Simulation summary

Crystal & Symmetry & Functional & Result \\
\hline
Pt$_{5}$RhY$_{6}$ & Immm, no. 71 & r²SCAN & Y-4d N(E$_{F}$) per eV per Y atom 0.44; Rh-4d N(E$_{F}$) per eV per Rh atom 0.37; Pt-5d N(E$_{F}$) per eV per Pt atom 0.18 \\
AlNi$_{12}$B$_{5}$ & Immm, no. 71 & r²SCAN & formation energy from the elements -0.3 eV/atom \\
CsCl-type cobalt monosilicide & Pm-3m, no. 221 & r²SCAN & absorption cross section per unit volume of a small sphere in water from 400 to 700 nm 13 μm²/μm³; absorption cross section per unit volume of a small sphere in water from 700 to 1350 nm 5.7 μm²/μm³ \\
NaBrF$_{2}$ & P6$_{3}$/mmc, no. 194 & r²SCAN & mean Bader basin volume V$_{Bader}$ of Na 9.0 Å3; mean Bader basin volume V$_{Bader}$ of Br 30.3 Å3; mean Bader basin volume V$_{Bader}$ of F 16.4 Å3 \\